HSE06+D3(BJ) predicts that ordered Cd0.6Hg0.4S0.6Se0.4 (R3m) ((0001) plane strained biaxially by -1.5%) has a computed smallest direct gap of 0.612 eV.